DFT results

When Cd impurity in AuAl$_2$ intermetallic (space group Fm-3m) (rich limits set by the pure elements or spontaneous vacancies, ignoring other compounds) is calculated with RPBE on r²SCAN geometries (remark: the same calculation in r2SCAN missed its lab check), the equilibrium activation energy of diffusion by Al vacancies, from its most stable site (Au-rich) is 1.67 eV and the equilibrium activation energy of diffusion by Al vacancies, from its most stable site (Al-rich) is 2.30 eV. When Zn impurity in NbAl$_3$ intermetallic (space group I4/mmm) (rich limits set by the pure elements or spontaneous vacancies, ignoring other compounds) is calculated with optB86b-vdW on r²SCAN geometries (remark: the same calculation in r2SCAN missed its lab check), the equilibrium activation energy of diffusion by Al vacancies, from its most stable site (Nb-rich) is 2.72 eV and the equilibrium activation energy of diffusion by Al vacancies, from its most stable site (Al-rich) is 3.28 eV.